DFT results

DD-PBE0 on HSE06 geometries predicts that the vacancy–Sn complex (V_{Ga}–Sn_{Ga}) in wurtzite GaN (charge -1, spin 1/2, about C1 symmetry, nucleus: N with 3 Ga at 1.92 to 1.93 Å, with the most spin) has an isotropic ¹⁴N hyperfine coupling a of 34.9 MHz, an axial ¹⁴N hyperfine coupling b (A∥ = a + 2b) of 38.1 MHz, a quadrupole coupling eQVzz/h of ¹⁴N of 3.98 MHz and a net spin on the atom (in its Voronoi cell) of 0.831 electrons.

HSE06 predicts that F on C's site next to N on C's site in 4H-SiC (P63mc) (4H polytype, charge -1, spin 1/2, on the hexagonal site of C and the quasi-cubic site of C, about C1 symmetry, nucleus: N with 3 Si at 1.73 to 1.80 Å, part of the defect, 3.96 Å from the atom with the most spin) has an isotropic ¹⁴N hyperfine coupling a of 0.01 MHz, an axial ¹⁴N hyperfine coupling b (A∥ = a + 2b) of 0.10 MHz, a quadrupole coupling eQVzz/h of ¹⁴N of -3.11 MHz, a field-gradient asymmetry η of 0.09 and a net spin on the atom (in its Voronoi cell) of 0.001 electrons.

PBEsol on HSE06 geometries predicts that the vacancy–Al complex (V_{N}–Al_{Si}) in β-Si3N4 (charge -1, spin 1/2, on the N site with 3 Si at a mean 1.73 Å, about Cs symmetry, nucleus: N with 3 Si at 1.72 to 1.76 Å, 1.76 Å from the atom with the most spin, mean of 2 alike) has an isotropic ¹⁴N hyperfine coupling a of 15.0 MHz, an axial ¹⁴N hyperfine coupling b (A∥ = a + 2b) of 1.96 MHz, a quadrupole coupling eQVzz/h of ¹⁴N of -2.14 MHz and a net spin on the atom (in its Voronoi cell) of 0.042 electrons.

DD-PBE0 on HSE06 geometries gives the H–vacancy complex (H_{i}–V_{O}) in sinoite (Si2N2O) (charge -2, spin 1/2, about C1 symmetry, nucleus: N with 3 Si at 1.68 to 1.89 Å, 1.89 Å from the atom with the most spin) an isotropic ¹⁴N hyperfine coupling a of 25.2 MHz, an axial ¹⁴N hyperfine coupling b (A∥ = a + 2b) of 1.88 MHz, a quadrupole coupling eQVzz/h of ¹⁴N of -2.04 MHz and a net spin on the atom (in its Voronoi cell) of 0.050 electrons.

PBEsol on HSE06 geometries gives Ge on N's site in wurtzite AlN (P63mc) (charge +1, spin 1, about Cs symmetry, nucleus: N with 4 Al at 1.88 to 1.91 Å, 3.24 Å from the atom with the most spin) an isotropic ¹⁴N hyperfine coupling a of 3.86 MHz, an axial ¹⁴N hyperfine coupling b (A∥ = a + 2b) of 1.34 MHz, a quadrupole coupling eQVzz/h of ¹⁴N of 0.32 MHz and a net spin on the atom (in its Voronoi cell) of 0.055 electrons.

r2SCAN on HSE06 geometries gives B on Si's site next to N on O's site in alpha-quartz SiO2 (P3221) (charge +1, spin 1/2, about C1 symmetry, nucleus: N with 1 O at 1.33 Å, 1 B at 1.54 Å and 1 Si at 1.89 Å, part of the defect and with the most spin) (remark: in a test radical the isotropic part was over 25% off the all-electron value) an isotropic ¹⁴N hyperfine coupling a of 52.5 MHz and an axial ¹⁴N hyperfine coupling b (A∥ = a + 2b) of 37.6 MHz.

r2SCAN on HSE06 geometries predicts that the vacancy–vacancy complex (V_{N}–V_{B}) in zinc-blende BN (charge -1, spin 1/2, about Cs symmetry, nucleus: N with 3 B at 1.51 to 1.52 Å, with the most spin) (remark: in a test radical the isotropic part was over 25% off the all-electron value) has an isotropic ¹⁴N hyperfine coupling a of 66.4 MHz and an axial ¹⁴N hyperfine coupling b (A∥ = a + 2b) of 31.0 MHz.